Y₂OSeF₂ (R3̄m) by r2SCAN => softest optical mode frequency at q = 0 (negative if unstable) 70.20 1/cm
Hf-Ti-Cu compound HfTiCu (I4mm) by WC => average volume per atom 16.4 Å³/atom
tin zirconium selenide (Sn₂ZrSe₆) (R3̄) by r2SCAN+D3(BJ) => unit-cell parameter a 6.631 angstrom, c-axis lattice parameter 18.77 angstrom, ρ_calc 5.592 g/cc, ⟨d_NN⟩ 2.710 angstrom, minimum first-shell coordination distance d_min of Se 2.708 angstrom, longest center-to-vertex distance in the Se coordination polyhedron 2.722 angstrom
Ga₄BAs₄Sb (R3m) by r2SCAN => unit-cell parameter a 3.964 angstrom, c-axis lattice parameter 48.79 angstrom, ρ_calc 5.336 g/cc, ⟨d_NN⟩ 2.365 angstrom
Ti₄N₄At₃Br (Fmm2), on the lattice of Hf4N4At3Br by rVV10 => softest optical mode frequency at q = 0 (negative if unstable) 35.59 1/cm
Ba₂BN₂Br (R3̄m), on the lattice of Ba2BN2Cl by PBEsol (remark: without LO-TO splitting) => ω_max(Γ) 1735 1/cm
Zr₂CSn (R3̄m) by optB86b-vdW => average volume per atom 18.0 Å³/atom
rhenium palladium platinum oxide (RePd₂PtO₆) (Cmmm) by HSE06 (remark: doubtful: it relaxed to a cell whose proportions differ from the given one's by over 8%) => average volume per atom 11.2 Å³/atom
Ni-In compound Ni₂In₃ (P3̄m1), -1% biaxial strain in the (11-20) plane by PET-OMAD-S (machine-learned potential) (remark: without LO-TO splitting) => ω_max(Γ) 229 1/cm
ordered In₀.₇₅Ga₀.₂₅P (R3̄m) by AM05 => N(E) within ~0.2 eV of E_F 0.527 states/eV per atom
Ge2N2O (Cmc21), +2% uniaxial strain along [010] by r2SCAN => softest optical mode frequency at q = 0 (negative if unstable) 143.9 1/cm, mean clamped-ion dielectric constant 3.832, directionally averaged long-wavelength refractive index 1.958; vs measured: Ge2N2O (phase not stated): refractive index 1.8 (film, GeO2 layer nitrided by long ammonia anneal)
hafnium niobium carbide (HfNb₂C₂) (Immm) by r2SCAN+SOC => formation energy from the elements -0.79 eV atom⁻¹
Cs₂MoOF₅ (I4mm), -2.4% biaxial strain in the (001) plane by HSE06 => strain perpendicular to the (001) plane 2.547 %
lanthanum molybdenum tin carbide (LaMo₂Sn₂C) (P4/mmm) by HSE12s => calculated E_gap 0.00 eV
CdSnPAs (I2₁2₁2₁), -1% biaxial strain in the (100) plane by PET-OMAD-S (machine-learned potential) => softest optical mode frequency at q = 0 (negative if unstable) 50.97 1/cm
Ni-Cu-Zn-Al compound NiCuZnAl (F4̄3m), on the lattice of PdCuZnAl by mBEEF => N(E) within ~0.2 eV of E_F 0.344 states/eV per atom, average Fermi velocity 9.247 10⁵ m/s, maximum atom-resolved spin moment 0.000 μB
Cs4BeSb2 (R-3m) by PBEsol => calculated minimum direct band gap 1.340 eV
zinc tin oxide (Zn₃SnO) (Pm3̄m) by r2SCAN => N(E) within ~0.2 eV of E_F 0.320 states/eV per atom
TiPt2S2Se4 (C2/m), on the lattice of HfPt2S2Se4 by r2SCAN+D3(BJ) => softest optical mode frequency at q = 0 (negative if unstable) -122.9 1/cm
MoPt2-type VPt₂ (Immm), -0.75% biaxial strain in the (010) plane by PET-OMAD-S (machine-learned potential) => softest optical mode frequency at q = 0 (negative if unstable) 109.8 1/cm
La-Ag-Ni-Zn compound LaAgNiZn (R3m), on the lattice of LaRhNiZn by r2SCAN => ⟨d_NN⟩ 2.650 angstrom, ⟨d⟩ from the Ag site to its 10 NNs 2.833 angstrom
ordered BeCdSe₀.₅Te₁.₅ (Amm2) by PBEsol (remark: without LO-TO splitting) => ω_max(Γ) 463 1/cm
magnesium cadmium beryllium selenide (Mg₂Cd₂BeSe₅) (Imm2) by PBEsol => calculated E_gap 1.38 eV
Zn2RuGa3 (R-3m) by PBEsol (remark: without LO-TO splitting) => ω_max(Γ) 357 1/cm